Relaxed structures from a DFT study of the gas-phase protolysis WOF4 + (CH3)3CNH2 → WO((CH3)3CNH)F3 + HF

They can include metastable forms and fragments. Learned potentials proposed many of the starting structures.

A free molecule (4 C, 3 F, 10 H, 1 N, 1 O and 1 W atoms, singlet), relaxed in ωB97X-D3(BJ):
20
pbc="F F F"
W 1.595 -0.832 -1.472
C 0.008 1.046 1.69
H -0.764 0.899 2.462
H 0.144 2.13 1.547
H 0.956 0.623 2.054
C -0.412 0.376 0.378
C -0.561 -1.139 0.575
H 0.37 -1.589 0.959
H -1.347 -1.354 1.313
H -0.859 -1.639 -0.362
C -1.711 0.974 -0.168
H -1.981 0.5 -1.124
H -2.536 0.824 0.546
H -1.601 2.058 -0.337
N 0.656 0.586 -0.618
H 0.851 1.557 -0.826
F 2.697 -1.093 0.041
F 1.676 -2.714 -1.508
F 0.153 -1.152 -2.65
O 2.665 -0.061 -2.5

The reactants' complex (4 C, 4 F, 11 H, 1 N, 1 O and 1 W atoms, singlet), relaxed in ωB97X-D3(BJ):
22
pbc="F F F"
W 1.375 0.169 -2.259
F 2.914 0.865 -1.448
F 0.631 1.881 -2.192
F -0.349 -0.507 -2.489
F 1.9 -1.528 -1.679
O 1.912 0.129 -3.848
C -1.574 0.805 0.16
H -1.702 0.61 -0.913
H -1.357 1.877 0.294
H -2.524 0.585 0.67
C -0.457 -0.056 0.753
C -0.709 -1.546 0.515
H -1.625 -1.857 1.039
H -0.829 -1.766 -0.554
H 0.126 -2.152 0.902
C -0.317 0.222 2.256
H -0.109 1.288 2.443
H 0.501 -0.373 2.694
H -1.245 -0.039 2.785
N 0.826 0.315 0.076
H 1.583 -0.212 0.51
H 1.029 1.291 0.284
